Compound  Space group  Case  Method  Remark  Result
c-Si  -  substitutional N impurity, spin magnetic moments of 0 and 1 μB in charge states +1 and 0, respectively  hybrid DFT (HSE06)  other motions may carry the capture; the carrier changes its orbital on the way; such barriers missed their lab check, and real ones can be far lower  nonradiative electron capture barrier in the Marcus approximation, charge state +1 before capture 0.06 eV
Ge-I  -  Ga-vacancy complex, spin magnetic moments of 0 and 1 μB in charge states -1 and -2, respectively  hybrid DFT (HSE06)  the spin is unsure; depends on the cell's size; such barriers missed their lab check, and real ones can be far lower  nonradiative electron capture barrier in the Marcus approximation, charge state -1 before capture 0.85 eV
β-Si3N4  P63/m, #176  N-site vacancy neighboring substitutional Ge on the Si site, 3-fold Si-coordinated N site, mean distance 1.73 Å, total magnetic moment 0 μB for q = +3 and 1 μB for q = +2  DD-r2SCAN  one charge is never the lowest (negative U); one vibration describes it poorly; such barriers missed their lab check, and real ones can be far lower  nonradiative electron capture barrier in the Marcus approximation, charge state +3 before capture 1.96 eV; classical h⁺ capture barrier (CCD curve crossing, q_initial = +2) 0.08 eV; Marcus barrier for valence-band hole capture by the +2 charge state 0.11 eV
zinc blende InP  F-43m, #216  substitutional Ir on the In site, spin magnetic moments of 0 and 1 μB in charge states +2 and +1, respectively  DFT (r2SCAN)  such barriers missed their lab check, and real ones can be far lower  nonradiative electron capture barrier in the Marcus approximation, charge state +2 before capture 0.81 eV; classical h⁺ capture barrier (CCD curve crossing, q_initial = +1) 0.00 eV; Marcus barrier for valence-band hole capture by the +1 charge state 0.00 eV
monoclinic HfO2  -  substitutional S on the O site, O site with 3 Hf ligands, mean bond length 2.08 Å, net spin moment 0 μB when the charge is +4 and 1 μB when it is +3, metastable geometry at charge +3  DD-r2SCAN  it has rearranged away from the named sites; the same atoms are lower as another defect; a lower electronic state was found; one charge is never the lowest (negative U); the carrier moves to other atoms on the way, and a lower barrier may exist; such barriers missed their lab check, and real ones can be far lower  nonradiative electron capture barrier in the Marcus approximation, charge state +4 before capture 0.33 eV
α-quartz SiO2  -  interstitial O neighboring an interstitial H atom, N↑ − N↓ equivalent to 1 μB at q = 0 and 0 μB at q = -1, higher-lying local minimum at q = 0  DFT (r2SCAN)  one vibration describes it poorly; such barriers missed their lab check, and real ones can be far lower  nonradiative electron capture barrier in the Marcus approximation, charge state 0 before capture 1.44 eV
monoclinic ZrO2  P21/c  Te on O's site, on the O site with 3 Zr neighbours at a mean 2.09 Å, net spin 1 μB at charge +1 and 0 μB at charge 0  HISS  it has rearranged away from the named sites; one charge is never the lowest (negative U); the host also self-traps holes; such barriers missed their lab check, and real ones can be far lower  Marcus barrier for valence-band hole capture by the 0 charge state 0.94 eV
InGaZnO4  P2/m  Li on Zn's site next to interstitial H, with its cations ordered, net spin 1 μB at charge +1 and 0 μB at charge 0  HISS  from an extrapolated curve; such barriers missed their lab check, and real ones can be far lower  nonradiative electron capture barrier in the Marcus approximation, charge state +1 before capture 0.86 eV; classical h⁺ capture barrier (CCD curve crossing, q_initial = 0) 0.06 eV; Marcus barrier for valence-band hole capture by the 0 charge state 0.07 eV